Task: estimate the r2SCAN ΔSCF on r2SCAN+rVV10 geometries result for a surface Ni atom (bonded to 5 Si, and to Cl of the adsorbate; level with the adsorbate-free surface's top heavy atom) beside reacted SnCl4 (split into Cl2Sn (on Ni and Si) and 2 × Cl (on Si)) on clean NiSi(010) surface (indexed in Pnma with b as the shortest axis) (coverage 0.89 × 10¹⁴ cm⁻²) (remark: its lab check passed, but had no case like this; the thin slab distorts; the surface is metastable, as it has a lower form; its calibration, in a metal, may not carry over; other products may be lower).
Answer: Fermi-referenced Ni 2p3/2 XPS binding energy calibrated to a single measured peak 852.53 eV

Q: What does PBEsol ΔSCF on r2SCAN+rVV10 geometries give for a surface Ni atom (bonded to 6 Al and 4 Ni, and to Al of the adsorbate; 0.2 Å below the adsorbate-free surface's top heavy atom) beside intact adsorbed AlCl3 on bare NiAl(110) surface (coverage 1.08 × 10¹⁴ cm⁻²) (remark: its lab check passed, but had no case like this)?
A: The Fermi-referenced Ni 2p3/2 XPS binding energy calibrated to a single measured peak is 853.17 eV and the Ni 2p3/2 core-level shift with respect to the substrate line is 0.30 eV.